Computed values

Calculations on hexagonal Zn4TeS3 (P63mc) with hybrid DFT (HSE06) (remark: doubtful: it includes the strain energy of another functional's geometry) yield a mixing enthalpy with respect to P63mc ZnS and P63mc ZnTe of 38.07 meV/atom.